With r2SCAN0, we obtain for iron on the platinum site (Fe_Pt) in 1T-PtS2 (dopant: Fe, 16.7%) a calculated maximum gap around the Fermi energy of 0.750 eV, a cell spin magnetic moment of 2 Bohr magnetons and a maximum atom-resolved spin moment of 1.396 Bohr magnetons. When undoped PtS2 (P-3m1) is measured, the band gap is 0.95 eV.